According to revPBE+D3, GaAlN2 (space group R-3m, #166) (+2% (0001) biaxial strain) has a theoretical energy gap of 1.97 eV.